First-principles data

Task: estimate the r2SCAN+U result for CrBa3O5 [I4/mcm].
Answer: density 5.81 g/cm³ and energy above competing phases -9 meV/atom

Task: estimate the r2SCAN result for Ni8H7 [Fm-3m].
Answer: shear modulus 77 GPa and Young's modulus 206 GPa

Task: estimate the RPA, on RPBE's structures result for the (0001) facet of Ru3B [P-3m1] (sites: 2).
Answer: adsorption energy of CO in the RPA -1.68 eV

Task: estimate the r2SCAN result for Ru3W4Ta2Mg2 [I4/mmm].
Answer: density 13.46 g/cm³, energy above competing phases 114 meV/atom, cohesive energy 6.52 eV/atom and states at Fermi level 0.58 per eV per atom

Q: What does r2SCAN give for Ru6Dy2CsGe4As2 [I4/mmm]?
A: The volume is 20.1 Å³ per atom.

Q: What does r2SCAN+rVV10 give for K2Mo6Se3S3 [P-6]?
A: The net moment is 0.00 μB per atom.

Q: What does r2SCAN give for the (0001) facet of Mg3BaSb3 [P6_3/mmc]?
A: The work function is 3.19 eV.

Q: What does r2SCAN give for AuMnSe2 [P6_3/mmc] (remark: the magnetic order is undecided)?
A: The largest atomic moment is 3.96 μB, the magnetisation is 0.50 T, the size of the spin polarisation at Fermi level is 100 % and the lead of parallel spins over the best other order is 1 meV per magnetic atom.

Q: What does HSE06 give for titanium difluoride [Pnma]?
A: The calculated least direct gap is 2.38 eV.

Task: estimate the r2SCAN result for Zr3Ge2Sb4 [Pmm2].
Answer: net moment 0.00 μB per atom

Q: What does r2SCAN+rVV10 give for silicon sesquioxide [R-3]?
A: The energy of formation is -2.56 eV per atom.

Q: What does r2SCAN give for half-Heusler SnPtTi [F-43m]?
A: The energy of formation is -0.94 eV per atom.

Q: What does HSE06 give for V5Ta5Rb6O28 [Cm]?
A: The calculated band gap is 3.46 eV.

Task: estimate the HSE06 result for BaSr2In6O12 [P-6].
Answer: calculated band gap 3.46 eV

Task: estimate the r2SCAN result for Co2Ti2GeTe [Pmc2_1] (remark: the magnetic order is undecided).
Answer: net moment 0.00 μB per atom

Q: What does r2SCAN give for the (010) surface of Sc2Fe2RuAl [C2/m]?
A: The surface energy is 1.93 J/m².

Q: What does r2SCAN give for platinum manganese [P4/mmm]?
A: The net moment is 0.00 μB per atom.

Q: What does r2SCAN+U+rVV10 give for the (0001) facet of CsNi2GeO7As [R-3]?
A: The surface energy is 0.17 J/m².

Q: What does r2SCAN+rVV10 give for the (101) facet of Sn2GeO6 [P4_2/mnm]?
A: The surface energy is 1.65 J/m².

Task: estimate the r2SCAN result for interstitial H in Al33Co14Ti12 [P4/mmm].
Answer: binding energy of one added H atom 1.15 eV, volume that one added H atom takes up -0.7 Å³ and change of the cell's net moment with one H atom added -1.65 μB

Task: estimate the PBEsol result for the (0001) surface of Pd8InB [P-3m1].
Answer: surface energy 1.43 J/m²

Q: What does the study of a defect (r2SCAN, against HSE06's band edges) give for interstitial H in Be3Zn2Te5 [P2_1]?
A: The defect's formation energy in mid-gap, under the growth that favours it is 1.48 eV.

Q: What does r2SCAN give for lanthanum monosilicide [Cmcm] (elements: metals) (remark: another defect is cheaper)?
A: The energy of the cheapest swap of two unlike atoms is 3.57 eV.

Q: What does r2SCAN give for Os4GeSi3 [R3]?
A: The net moment is 0.00 μB per atom.